transition-state theory on r2SCAN+rVV10 gives the etch step (*O)3SiF + CF4(g) → (*O)2SiF2 + *OCF3 (CF4 breaking the Si-O back bond) on α-cristobalite SiO2(101) slab terminated with F at an areal density of 4.9 nm⁻² (1.63 nm² surface cell) (remark: this method missed its lab check on barriers) a log10 of the reaction rate per free site in s⁻¹ from the gas phase at 1 Torr and 25 °C of -51.4, a log10 of the reaction rate per free site in s⁻¹ from the gas phase at 1 Torr and 250 °C of -28.3, a log10 of the reaction rate per free site in s⁻¹ from the gas phase at 1 Torr and 600 °C of -15.8, a base-10 logarithm of the first-order rate constant in s⁻¹ for reaction of the adsorbed reactant at 25 °C of -44.9, a base-10 logarithm of the first-order rate constant in s⁻¹ for reaction of the adsorbed reactant at 250 °C of -20.6 and a base-10 logarithm of the first-order rate constant in s⁻¹ for reaction of the adsorbed reactant at 600 °C of -7.6.